{"compound": "Pt(CH3)(CO)2* → Pt(CH3)(CO)* + CO* on Si-terminated PtSi(011) (lattice parameters b < a < c)", "method": "harmonic transition-state theory on optB88-vdW//rev-vdW-DF2", "remark": "the same calculation in rev-vdW-DF2 missed its lab check on barriers", "log10 of the forward rate constant in s⁻¹ (200 °C)": 11.1, "log10 of the forward rate constant in s⁻¹ (300 °C)": 11.5, "log10 of the forward rate constant in s⁻¹ (400 °C)": 11.8}
{"compound": "gaseous FeH(CO)2", "system": "name: dicarbonylhydridoiron", "method": "ωB97M-V//ωB97X-D3(BJ)", "remark": "spin-contaminated", "Fe 3d share of the extra electron's orbital in the relaxed anion [%]": 80, "C 2p share of the extra electron's orbital in the relaxed anion [%]": 12, "O 2p share of the extra electron's orbital in the relaxed anion [%]": 8, "root-mean-square radius of the extra electron's orbital in the relaxed anion [Å]": 1.3}
{"compound": "SiO2 on Si(001) (model 2)", "system": "Si dangling bond (backed by three Si, a model of the Pb1 centre) near the interface, 1.1 Å into the Si from interface 2, Fermi level at the VBM of Si, against H2 molecules", "method": "HISS", "remark": "one site in one model; not checked against measurements", "formation energy from the H-passivated site (charge +1) [eV]": 0.96, "formation energy from the H-passivated site (charge 0) [eV]": 1.11, "formation energy from the H-passivated site (charge -1) [eV]": 2.57}
{"compound": "conversion of MoONCl* and H* to MoON* and HCl* on the mixed Mo–N termination of β-Mo2N(001)", "method": "harmonic transition-state theory on optB88-vdW//rev-vdW-DF2", "remark": "the same calculation in rev-vdW-DF2 missed its lab check on barriers; only an estimate, as no saddle converged", "log10 of the forward rate constant in s⁻¹ (200 °C, per site at unit coverages)": -13.9, "log10 of the forward rate constant in s⁻¹ (300 °C, per site at unit coverages)": -9.1, "log10 of the forward rate constant in s⁻¹ (400 °C, per site at unit coverages)": -5.8, "log10 of the backward rate constant in s⁻¹ (300 °C, per site at unit coverages)": 10.4}
{"compound": "exchange reaction Ni(CH2CHCH2)2(g) + Si2H6(g) → NiH(CH2CHCH2)(g) + CH2CHCH2SiH2SiH3(g)", "method": "transition-state theory with Eckart tunneling on ωB97M-V//ωB97X-D3(BJ)", "remark": "not checked against measurements", "log10 of the rate constant in cm³ molecule⁻¹ s⁻¹ (100 °C, high-pressure limit)": -25.6, "log10 of the rate constant in cm³ molecule⁻¹ s⁻¹ (200 °C, high-pressure limit)": -22.2, "log10 of the rate constant in cm³ molecule⁻¹ s⁻¹ (300 °C, high-pressure limit)": -20.7, "log10 of the rate constant in cm³ molecule⁻¹ s⁻¹ (400 °C, high-pressure limit)": -19.8}
{"compound": "substitutional N at the O site in a-InGaZnO with In:Ga:Zn = 2:3:1", "system": "O site originally coordinated by Ga (1.83 Å) and two In (2.01 and 2.33 Å)", "method": "DD-PBE0", "remark": "a learned potential made the glass; not checked against measurements, and a related check on crystals missed; a single hole may be bound too weakly; one site in one model", "effective correlation energy U [eV]": 0.37}
{"compound": "wz-Al0.67Sc0.33N with a cation-site Y concentration of 16.7%", "system": "film orientation (0001), -2% biaxial strain, Al24Sc16Y8N48 simulation cell, one quasi-random structure", "method": "DFT (LDA)", "remark": "the same calculation in r2SCAN+rVV10 missed its lab check", "electromechanical coupling kt² [%]": 22.9}
{"compound": "Mo", "space_group": "Im-3m", "system": "free-standing 1.12 nm thick (110) film, 5 atomic layers, with 7.1 N atoms/nm² adsorbed in an ordered layer on the top face, 300 K, current along [1-1-1], by projection on atomic spheres", "method": "DFT-r2SCAN", "share of the ballistic conductance (on the adsorbed N) [%]": 1.5, "share of the ballistic conductance (layer 1 from the top) [%]": 21.3, "share of the ballistic conductance (layer 2 from the top) [%]": 14.1, "share of the ballistic conductance (layer 3 from the top) [%]": 14.9, "share of the ballistic conductance (layer 4 from the top) [%]": 15.6, "share of the ballistic conductance (layer 5 from the top) [%]": 32.6}
{"compound": "m-hafnium dioxide", "system": "defect pair of an Y dopant on a Hf site and a missing O atom, charge 0, spin 1/2, on the O site with 3 Hf at a mean 2.08 Å, about C1 symmetry, nucleus: Hf with 7 O at 2.04 to 2.25 Å, 3.38 Å from the atom with the most spin", "method": "r2SCAN on HSE06 geometries", "remark": "hardly checked against measurements for such a metal; the orbital term is left out, and may be large; the isotropic part lacks core polarization", "isotropic ¹⁷⁷Hf hyperfine coupling a [MHz]": 16.2, "axial ¹⁷⁷Hf hyperfine coupling b (A∥ = a + 2b) [MHz]": 0.44}
{"compound": "α-cristobalite SiO2(101) with 4.9 Q3 silanols (single Si-OH) per nm²", "system": "reaction O-Ta(NMe2)4* + H → O-Ta(NMe2)3(NMeCH2)* + H2 (hydrogen abstraction by a radical; following O-H* + Ta(NMe2)5 → O-Ta(NMe2)4* + HNMe2; the grafted Ta is bonded to one O of the surface), surface supercell of 1.63 nm²", "method": "HSE06-D3(BJ)//r2SCAN+rVV10", "remark": "not checked against measurements", "adsorption energy before reaction (negative if bound) [eV]": 0.06, "reaction energy (from the separated reactants to the separated products) [eV]": -0.64, "reaction energy (from the separated reactants to the adsorbed products, before desorption) [eV]": -0.68, "desorption energy of the gaseous product [eV]": 0.04}
{"compound": "the reaction 3 Mo(PF3)6(g) + 2 SiH2I2(g) → Mo3Si(s) + SiI4(g) + 18 PF3(g) + 2 H2(g)", "method": "rev-vdW-DF2", "remark": "this method missed its lab check, putting depositions too far uphill", "electronic reaction energy [eV]": 7.73, "reaction free energy with each gas at 1 bar (200 °C) [eV]": -5.80, "reaction free energy with each gas at 1 bar (300 °C) [eV]": -8.34, "reaction free energy with each gas at 1 bar (400 °C) [eV]": -10.83}
{"compound": "Ru(0001), with a quarter layer of O in hcp hollows (2×2)", "system": "Si atom (bonded to C and 3 Cl) of intact adsorbed Si(nPr)Cl3, coverage 0.99 per nm²", "method": "r2SCAN ΔSCF on r2SCAN+rVV10 geometries", "remark": "not checked against measurements; at best metastable, as a reacted form is lower", "core-level Si 2p3/2 binding-energy shift (relative to Si bonded to C and 3 Cl in gaseous Si(nPr)Cl3, after adding the adsorbate-free surface's work function) [eV]": -0.92, "initial-state part of the Si 2p3/2 shift (relative to Si bonded to C and 3 Cl in gaseous Si(nPr)Cl3, after adding the adsorbate-free surface's work function) [eV]": 1.02, "final-state (screening) part of the Si 2p3/2 shift (relative to Si bonded to C and 3 Cl in gaseous Si(nPr)Cl3, after adding the adsorbate-free surface's work function) [eV]": -1.94}
{"compound": "gas-phase dissociative ionization e⁻ + Zr(MeCp)2Me(OMe) → Zr(MeCp)2(OMe)⁺ + CH3 + 2 e⁻", "method": "B2GP-PLYP-D3(BJ)//ωB97X-D3(BJ)", "remark": "not checked against measurements", "thermochemical threshold energy at 0 K [eV]": 7.88}
{"compound": "freestanding (111)-oriented ZrO2 thin film 5 cation layers thick, cut from the ferroelectric orthorhombic Pca2_1 phase", "system": "polar axis along c, each face with 1 × (2 N substituted for 3 O) per 46 Å² surface cell", "method": "r2SCAN+rVV10", "remark": "not checked against measurements; it may have no barrier to the lower form; only metastable", "effective coordination number in cation layer 1 (counted from the polarization's positive face)": 5.5, "effective coordination number in cation layer 2 (counted from the polarization's positive face)": 6.2, "effective coordination number in cation layer 3 (counted from the polarization's positive face)": 6.2, "effective coordination number in cation layer 4 (counted from the polarization's positive face)": 6.3, "effective coordination number in cation layer 5 (counted from the polarization's positive face)": 5.3}
{"compound": "the gas-phase ion-pair formation e⁻ + AlH3(thf) → AlH3⁻ + THF⁺ + e⁻", "system": "thf: tetrahydrofuran", "method": "B2GP-PLYP-D3(BJ)//ωB97X-D3(BJ)", "remark": "not checked against measurements", "thermochemical threshold energy at 0 K [eV]": 10.12}
{"compound": "the reaction AlH(CH3)2Br* → AlH(CH3)2* + Br* on Al-terminated γ-TiAl(110)", "method": "rev-vdW-DF2", "remark": "the barrier may be far too high, as the path may not begin at the reactant's lowest pose; an earlier saddle may be higher", "Al-Br distance in the transition state (breaking bond) [Å]": 3.27, "magnitude of the transition state's imaginary frequency (rigid slab) [cm-1]": 8, "net Bader charge on the adsorbate in the transition state [e]": -1.27, "zero-point correction to the forward barrier [eV]": 0.02}
{"compound": "amorphous indium gallium zinc oxide with an atomic ratio of In:Ga:Zn = 1:2:1", "system": "O atom (of a hydroxyl; neighbours Ga at 1.87 Å (which has 4 O), In at 2.21 Å (6 O), Zn at 2.30 Å (5 O); H at 0.977 Å; 0.98 Å from the defect) at interstitial H (charge +1; as a hydroxyl; nearest metals Ga at 2.4 Å, Zn at 2.7 Å, In at 2.7 Å, Ga at 2.8 Å and In at 3.0 Å)", "method": "r2SCAN with half a core hole", "remark": "such values missed their lab check; a learned potential made the glass", "shift of the onset of the O K-edge absorption (relative to the same atom without the defect) [eV]": 2.52, "shift of the centroid of the O K-edge absorption (relative to the same atom without the defect) [eV]": 1.31}
{"compound": "β-trisilicon tetranitride", "system": "defect pair of an O dopant on a N site and a P dopant on a Si site, charge -1, spin 1/2, on the N site with 3 Si at a mean 1.73 Å, about C1 symmetry, nucleus: N with 2 Si at 1.73 to 1.74 Å and 1 P at 1.76 Å, 1.76 Å from the atom with the most spin", "method": "r2SCAN on HSE06 geometries", "remark": "this charge is never the stable one; in a test radical the isotropic part was over 25% off the all-electron value", "isotropic ¹⁴N hyperfine coupling a [MHz]": 3.28, "axial ¹⁴N hyperfine coupling b (A∥ = a + 2b) [MHz]": 2.63}
{"compound": "dangling bond on a Ga atom back-bonded to two As and one O, near the interface between Al2O3 and In0.5Ga0.5As(001) terminated by cations", "system": "0.5 Å into the In0.5Ga0.5As from interface 1, the upper cation-terminated (001) face of In0.5Ga0.5As against Al2O3, total charge 0, reaction: Ga• + H2O → Ga-OH + H", "method": "LC-ωPBE", "remark": "one path at one site in one model; the dangling bond's spin starts on another atom; the released atom ends up bonded, not free; not checked against measurements", "energy of the transition state relative to the neutral dangling bond alone and H2O in the gas [eV]": 0.52}
{"compound": "gaseous IrCl3Br", "system": "name: bromotrichloroiridium", "method": "r2SCAN-D4//ωB97X-D3(BJ)", "remark": "a ground state's spin is unsure", "electronic energy of the doublet relative to the quartet [eV]": 0.31}
{"compound": "exchange reaction In(CH3)3(g) + SiH2I2(g) → In(CH3)2I(g) + SiH2ICH3(g)", "method": "r2SCAN-D4//ωB97X-D3(BJ)", "remark": "not checked against measurements", "activation enthalpy at 298 K (from separated reactants, singlet path) [kJ/mol]": 57.0}
{"compound": "oxygen vacancy near the a-ZrO2/a-SiO2 interface", "system": "distance to interface 1 = 3.1 Å, in a-SiO2, Si coordination number 2", "method": "TASK", "remark": "one site in one model; shallow levels aren't counted", "stable charge with the Fermi level at the VBM of amorphous ZrO2 [e]": 2, "stable charge with the Fermi level at the CBM of amorphous ZrO2 [e]": 0.00}
{"compound": "amorphous indium gallium zinc oxide with an atomic ratio of In:Ga:Zn = 2:2:1", "system": "14 Zn atoms, defect-free, melt-quenched sample 4", "method": "LAK on r2SCAN geometries", "remark": "such values missed their lab check; a learned potential made the glass", "mean size of the quadrupole coupling C_Q of ⁶⁷Zn (over all) [MHz]": 18.2, "mean size of the quadrupole coupling C_Q of ⁶⁷Zn (over the 8 bonded to 4 O) [MHz]": 18.5, "mean size of the quadrupole coupling C_Q of ⁶⁷Zn (over the 6 bonded to 5 O) [MHz]": 17.9}
{"compound": "iridium deposition via IrH(CO)4(g) + 4 H2O(g) → Ir(s) + 4 CO2(g) + 9/2 H2(g)", "method": "ωB97M-V with measured sublimation enthalpies", "remark": "this method missed its lab check", "reaction enthalpy at 298 K [eV]": -0.12}